First-principles data

Na<sub>7</sub>Cu<sub>2</sub>Ag<sub>2</sub>TlAs<sub>4</sub> (P1)
functional: r2SCAN+rVV10
heat of formation: -0.39 eV/atom